the Ir4Ni5 (110) surface (I4/mmm, No. 139) (11.0 Å slab) was studied in r2SCAN+rVV10 (remark: doubtful: it includes the strain energy of another functional's geometry), where its surface energy equals 3.13 J/m².